Computed values

ZrCo3 (Pm-3m) (on the lattice of ZrIr3) was studied in GGA-PBEsol, where its bulk modulus B equals 71 GPa.
Within GGA-PBEsol, monoclinic ordered FeNi2Se0.5S1.5 (Cm, monoclinic) is found to have an electronic density of states near the Fermi level (within about 0.2 eV) of 0.560 states/eV per atom.